DFT-r2SCAN gives Ir$_{3}$Sn$_{7}$(211) in Im$\bar{3}$m a work function φ of 4.3 eV.
r2SCAN+rVV10 predicts that half-Heusler YPtBi(100) has a work function φ of 3.8 eV.
DFT-r2SCAN gives the (10-10) surface of Hf3GeC2 in P63/mmc a work function φ of 3.8 eV.
DFT-r2SCAN predicts that In$_{3}$AsS$_{2}$(013) in Immm has a work function φ of 4.2 eV.
DFT-r2SCAN gives Y$_{2}$In$_{3}$(301) in P4/mbm a work function φ of 3.9 eV.
DFT-r2SCAN gives HoAu$_{2}$Zn$_{9}$(110) in I4$_{1}$/amd a work function φ of 4.1 eV.
r2SCAN+rVV10 predicts that Ba$_{3}$Sn$_{2}$(100) in P4/mbm has a work function φ of 2.3 eV.
DFT-r2SCAN predicts that Li$_{2}$AgIn$_{2}$(01$\bar{1}$8) in R$\bar{3}$m has a work function φ of 3.6 eV.
DFT-r2SCAN predicts that La$_{3}$Au$_{4}$(10$\bar{1}$1) in R$\bar{3}$ has a work function φ of 3.0 eV.
DFT-PBEsol gives the (111) surface of MgNiIn in Fddd (no spin) a work function φ of 4.1 eV.
r2SCAN+rVV10 gives Sc$_{4}$ZrN$_{4}$(001) in I4/m a work function φ of 2.7 eV.
DFT-r2SCAN gives the (210) surface of Li2CuSn in Fm-3m a work function φ of 3.4 eV.
DFT-r2SCAN predicts that MgSi(101) in P2$_{1}$/m has a work function φ of 3.2 eV.
DFT-r2SCAN predicts that Lu$_{2}$Pt(011) in Pnma has a work function φ of 3.0 eV.
DFT-r2SCAN predicts that the (010) surface of Cu3In in Pmmn has a work function φ of 4.4 eV.
DFT-r2SCAN gives LiSr$_{3}$Pd(001) in Pnma a work function φ of 2.7 eV.